SeSi3O8 (space group C2) was studied in GGA-PBE, where its volume equals 14.9 Å³/atom.